Simulation summary

Calculations on a neutral C interstitial in V2Pt3 in I4/mmm (25-atom cell, Pt-rich) with PBEsol yield a formation energy of 0.75 eV.
Calculations on a neutral Fe-on-Ni antisite in FeNi2 in P-3m1 (27-atom cell, Fe-rich) with r2SCAN yield a formation energy of -0.06 eV.
Calculations on a neutral native S interstitial in P$_{3}$SSc$_{8}$Te$_{3}$ in R$\bar{3}$m (30-atom simulation cell, with respect to the elemental phases) with PBEsol yield a formation energy of -4.35 eV.
With r2SCAN, we obtain for a neutral Cd vacancy (site 3 of 3) in ordered Cd$_{0.6}$Zn$_{0.4}$S$_{0.8}$Te$_{0.2}$ in Imm2 (30-atom simulation cell, with respect to the elemental phases) a formation energy of 4.10 eV.
With HSE06, we obtain for neutral H in an interstitial position in Pt$_{2}$Ta in Immm (in the tantalum-rich limit, using a cell of 27 atoms) (remark: doubtful: it includes the strain energy of another functional's geometry) a formation energy of 0.54 eV.
Calculations on a neutral C vacancy in ordered Nb$_{2}$In$_{0.5}$Ga$_{0.5}$C in P$\bar{6}$m2 (32-atom simulation cell, with respect to the elemental phases) with r2SCAN yield a formation energy of 2.70 eV.
With PET-OMat-S (machine-learned potential), we obtain for a neutral Al antisite on the Na site in AlNaSi in P4/nmm (24-atom simulation cell, with respect to the elemental phases) a formation energy of 1.36 eV.
Calculations on a neutral native H interstitial in Cs$_{2}$H$_{4}$Pd in P4$_{2}$/mnm (28-atom simulation cell, with respect to the elemental phases) with LAK (remark: doubtful: it includes the strain energy of another functional's geometry) yield a formation energy of 0.86 eV.
With rVV10, we obtain for a neutral Ge vacancy (site 1 of 6) in ordered GeS$_{0.375}$Se$_{0.625}$ in P1 (32-atom simulation cell, with respect to the elemental phases) a formation energy of 1.73 eV.
With MACE-MPA-0 (machine-learned potential), we obtain for a neutral Cu interstitial in galena (PbS) in Fm-3m (32-atom cell, Pb-rich) a formation energy of 0.85 eV.
With SCAN, we obtain for a neutral Pd vacancy (site 2 of 3) in Al$_{6}$AuPd$_{5}$ in P2/m (24-atom simulation cell, with respect to the elemental phases) (remark: doubtful: it includes the strain energy of another functional's geometry) a formation energy of 2.14 eV.
Calculations on a neutral Al vacancy (site 2 of 2) in AgAl$_{2}$Ti in I$\bar{4}$m2 (36-atom simulation cell, with respect to the elemental phases) with r2SCAN yield a formation energy of 1.79 eV.
Calculations on a neutral Ga antisite on the Pt site (site 1 of 4) in Ca$_{2}$GaP$_{3}$Pt$_{7}$ in I$\bar{4}$m2 (26-atom simulation cell, with respect to the elemental phases) with r²SCAN-L (remark: doubtful: it includes the strain energy of another functional's geometry) yield a formation energy of 0.93 eV.
Calculations on a neutral Cu interstitial in Ba2SrB2O6 in C2/m (33-atom cell, from the pure elements) with PBEsol (remark: doubtful) yield a formation energy of 4.45 eV.
With BLYP, we obtain for neutral F in an interstitial position in CsGeIO$_{6}$ in P312 (27-atom simulation cell, with respect to the elemental phases) (remark: doubtful: it includes the strain energy of another functional's geometry) a formation energy of 0.16 eV.
Calculations on a neutral Ca vacancy in CaGa$_{2}$Ru in R$\bar{3}$m (32-atom simulation cell, with respect to the elemental phases) with PBEsol yield a formation energy of 3.14 eV.
Calculations on a neutral native Hf interstitial in BaHfS$_{3}$ in Cmcm (30-atom simulation cell, with respect to the elemental phases) with LDA (remark: doubtful: it includes the strain energy of another functional's geometry) yield a formation energy of -1.02 eV.
Calculations on a neutral Ir antisite on the Hf site (14-fold site) in Hf$_{6}$IrSb$_{2}$ in P31m (27-atom simulation cell, with respect to the elemental phases) with HSE06 (remark: doubtful: it includes the strain energy of another functional's geometry) yield a formation energy of 1.07 eV.
Calculations on a neutral W antisite on the Al site in AlTi$_{2}$W in Fm$\bar{3}$m (32-atom simulation cell, with respect to the elemental phases) with HSE06 (remark: doubtful: it includes the strain energy of another functional's geometry) yield a formation energy of 1.82 eV.
Calculations on a neutral Sn antisite on the Ge site (site 6 of 6) in ordered Sn$_{0.25}$Ge$_{0.75}$ in R3m (in the germanium-rich limit, using a cell of 32 atoms) with HSE06 (remark: doubtful: it includes the strain energy of another functional's geometry) yield a formation energy of 0.17 eV.
Calculations on a neutral Cr vacancy (14-fold site) in Cr8Ru in I4/mmm (27-atom cell, Ru-rich) with AM05 (remark: doubtful: it includes the strain energy of another functional's geometry) yield a formation energy of 2.35 eV.
Calculations on a neutral Zr vacancy (next to 4 Ge and 2 Si) in GeSiZr$_{3}$ in C2/m (30-atom simulation cell, with respect to the elemental phases) with HSE06 (remark: doubtful: it includes the strain energy of another functional's geometry) yield a formation energy of 4.26 eV.
With r2SCAN, we obtain for a neutral Te vacancy (site 4 of 4) in ordered PbS$_{0.125}$Te$_{0.875}$ in P$\bar{1}$ (32-atom simulation cell, with respect to the elemental phases) a formation energy of 2.33 eV.
With PBEsol, we obtain for a neutral Pt vacancy (next to 3 Al, 5 Cu and 3 Pt) in Pt4Cu3Al3 in P1 (30-atom cell, from the pure elements) (remark: doubtful: a reported test of magnetic order or of stability may not show what is said of it) a formation energy of 1.86 eV.
With r2SCAN, we obtain for a neutral Sc vacancy (13-fold site) in Ag$_{3}$RuSc$_{4}$ in P4/mmm (32-atom simulation cell, with respect to the elemental phases) a formation energy of 3.36 eV.
Calculations on a neutral native S interstitial in BaCu$_{3}$S$_{3}$ in Pm$\bar{3}$n (28-atom simulation cell, with respect to the elemental phases) with PBEsol yield a formation energy of 0.93 eV.
With r2SCAN, we obtain for neutral O in an interstitial position in Sc$_{2}$Se$_{3}$ in P$\bar{3}$1c (in the selenium-rich limit, using a cell of 40 atoms) a formation energy of -1.41 eV.
Calculations on a neutral Cu antisite on the Ca site in As$_{4}$Ca$_{2}$Cu$_{3}$Ni in P$\bar{4}$m2 (30-atom simulation cell, with respect to the elemental phases) with LDA (remark: doubtful: it includes the strain energy of another functional's geometry) yield a formation energy of 3.91 eV.
Calculations on a neutral As vacancy in AgAs$_{2}$CsSi in C2/m (30-atom simulation cell, with respect to the elemental phases) with MS0 (remark: doubtful: it includes the strain energy of another functional's geometry) yield a formation energy of 2.33 eV.
Calculations on a neutral Li interstitial in Li2HgHF6 in C2/m (30-atom cell, from the pure elements) with PBEsol yield a formation energy of -4.65 eV.
Calculations on neutral H in an interstitial position in Pd$_{5}$Pt in C2/m (in the platinum-rich limit, using a cell of 36 atoms) with PET-OMat-S (machine-learned potential) yield a formation energy of 0.01 eV.
Calculations on a neutral native O interstitial in Ba$_{2}$MgO$_{6}$Sb in Fm$\bar{3}$m (30-atom simulation cell, with respect to the elemental phases) with LDA (remark: doubtful: it includes the strain energy of another functional's geometry) yield a formation energy of 0.59 eV.